Calculated properties

We ran r2SCAN meta-GGA on Rb<sub>2</sub>Cu<sub>2</sub>TiS<sub>4</sub> [P4<sub>2</sub>/mcm] and found that its magnetic moment is 0.0 μB per atom. When CsPbLuF6 [P21] is calculated with DFT (PBE), the volume is 19 Å³ per atom. We ran HSE06 hybrid DFT on CsAgBr<sub>2</sub> [Cmcm] and found that its computed band gap is 3.3 eV. When SrLaCuFeO<sub>5</sub> [Pmm2] is calculated with r²SCAN+U, the magnetic moment is 0.0 μB per atom. When MnCrVO6 [P-1] is calculated with r²SCAN+U, the formation energy is -2.1 eV per atom. When NaCl-type SnTe is calculated with r²SCAN+rVV10, the density is 6.45 g/cm³, the energy above competing phases is -54 meV/atom and the cohesive energy is 3.27 eV/atom. In the lab, it shows a density of 6.45 g/cm³ (298 K) and a cohesive energy of 568 kJ/mol (heats of formation). When Mn<sub>5</sub>Co<sub>3</sub>As<sub>2</sub> [P4<sub>2</sub>/mmc] is calculated with r2SCAN meta-GGA, the density is 7.52 g/cm³, the cohesive energy is 3.82 eV/atom and the states at Fermi level is 0.46 per eV per atom. We ran r²SCAN+rVV10 on Rb<sub>2</sub>LiVO<sub>4</sub> [Cmc2<sub>1</sub>] and found that its shear modulus is 10 GPa and its Young's modulus is 27 GPa. When Cs<sub>2</sub>GeI<sub>2</sub>Cl<sub>2</sub> [Fmm2] is calculated with HSEsol, the magnetic moment is 0.0 μB per atom. When Sr<sub>3</sub>Al<sub>2</sub>Si<sub>2</sub> [Immm] is calculated with DFT (PBE), the density is 3.16 g/cm³, the energy above competing phases is -29 meV/atom, the cohesive energy is 3.38 eV/atom and the states at Fermi level is 0.30 per eV per atom. When LuCoGaO4 [R3m] is calculated with r²SCAN+U, the computed least direct gap is 2.23 eV. When RbMn<sub>4</sub>AsSe<sub>3</sub> [Amm2] is calculated with HSE06 hybrid DFT, the computed least direct gap is 2.31 eV.